{"formula": "Hf3La2O9", "sg": "I23", "case": "vanadium dopant on a Hf site, 1 in 6", "xc": "r²SCAN+D3(BJ)-ATM", "substitution energy [eV]": 3.04}
{"formula": "Sn2TaS2Se4", "sg": "P3m1", "case": "Cl dopant on a S site (Cl_S) (next to 3 Ta), 1 in 8", "xc": "r²SCAN+rVV10", "remark": "doubtful: the average over energy may be far from the value at the Fermi level itself, and can even change the other way", "D(E) averaged from about 0.4 eV below to about 0.4 eV above E_F [states/eV per atom]": 0.198}
{"formula": "Cu3Pt2", "sg": "Pm", "case": "neutral interstitial N (N_i), 30-atom cell, Cu-rich", "xc": "HSE06", "remark": "doubtful: it includes the strain energy of another functional's geometry", "defect formation enthalpy ΔH_f [eV]": 2.84}
{"formula": "(11-20) FeTaGe surface", "sg": "P63mc", "case": "6.1 Å film", "xc": "HSEsol", "net magnetic moment μ [μB per atom]": 0.90}